NbSeTe, two-dimensional (2D) nanosheet
functional: DFT (LDA)
remark: doubtful
workfunction: 5.2 eV

ScVSiGe (Pm), 1 + 1 superlattice
functional: PET-OMAD-S (machine-learned potential)
mean atomic volume: 16 Å3/atom

KLaHfTiO$_6$ (Pmm2), SL with (m, n) = (2, 2)
functional: DFT-PBE
remark: doubtful: it includes the strain energy of another functional's geometry
ΔE$_f$: -3.1 eV per atom

HfZrW2C2 (P3m1), 2 + 2 superlattice
functional: DFT-PBEsol
ΔE$_f$: -0.4 eV per atom

GeBiSbS$_4$, two-dimensional (2D) nanosheet, bilayer, parallel stacking, S over S
functional: rev-vdW-DF2
calculated band gap: 0.0 eV

ordered Fe$_2$SbTe$_{0.5}$Se$_{0.5}$ (P$\bar{6}$m2), SL with (m, n) = (1, 1)
functional: DFT-PBEsol
mean atomic volume: 16 Å3/atom

LiB (P63/mmc)
functional: PET-OMat-S (machine-learned potential)
ΔE$_f$: -0.2 eV per atom

aluminium monoxycarbide (R3m)
functional: MACE-MPA-0 (machine-learned potential)
ΔE$_f$: -1.2 eV per atom